According to DFT-HSE06, a complex of iron in an interstitial position and a substitutional germanium dopant in diamond cubic Si (charge +1, spin 3/2, about Cs symmetry, nucleus: Si with 4 Si at 2.33 to 2.35 Å, 4.8 Å from the atom with the most spin) (remark: the isotropic part lacks core polarization) has a weakest principal silicon-29 hyperfine coupling of -4.67 MHz, an intermediate-magnitude principal value of the ²⁹Si hyperfine tensor of -4.67 MHz and a largest-magnitude principal value of the ²⁹Si hyperfine tensor of -7.91 MHz.
At the DFT-HSE06 level, B on Si's site next to interstitial H in beta-Si3N4 (P63/m) (charge -1, spin 1/2, about C1 symmetry, nucleus: Si with 4 N at 1.73 to 1.76 Å, 2.63 Å from the atom with the most spin) (remark: this charge is never the stable one; the isotropic part lacks core polarization) shows a weakest principal silicon-29 hyperfine coupling of -2.07 MHz, an intermediate-magnitude principal value of the ²⁹Si hyperfine tensor of -2.37 MHz and a largest-magnitude principal value of the ²⁹Si hyperfine tensor of -3.45 MHz.
According to DFT-HSE06, a complex of a substitutional nitrogen impurity at the oxygen site and a substitutional nitrogen impurity at the oxygen site in alpha-quartz SiO$_2$ (P3$_2$21) (charge -1, spin 1/2, about C1 symmetry, nucleus: Si with 1 N at 1.63 Å and 3 O at 1.64 to 1.65 Å, 3.56 Å from the atom with the most spin) (remark: HSE06, which gave the structure, may spread the hole too far; the isotropic part lacks core polarization) has a weakest principal silicon-29 hyperfine coupling of 9.17 MHz, an intermediate-magnitude principal value of the ²⁹Si hyperfine tensor of 14.8 MHz and a largest-magnitude principal value of the ²⁹Si hyperfine tensor of 15.5 MHz.
According to DFT-HSE06, a complex of a missing carbon atom and a substitutional boron impurity at the silicon site in 4H-SiC (P6$_3$mc) (4H polytype, charge 0, spin 1/2, on the hexagonal site of C and the quasi-cubic site of Si, about Cs symmetry, nucleus: Si with 3 C at 1.88 to 1.93 Å, 3.11 Å from the atom with the most spin, mean of 2 alike) (remark: the isotropic part lacks core polarization) has a weakest principal silicon-29 hyperfine coupling of -43.4 MHz, an intermediate-magnitude principal value of the ²⁹Si hyperfine tensor of -46.8 MHz and a largest-magnitude principal value of the ²⁹Si hyperfine tensor of -72.5 MHz.